First-principles data

formula	space group	case	theory	computed bandgap [eV]
cubic Rb2KInF6	-	-	HSEsol	7.40
ordered Sn$_{0.5}$Si$_{0.5}$O$_{2}$	Cmmm, no. 65	+1.6% biaxial strain in (100), no Poisson relaxation	HSE06@PBE	3.27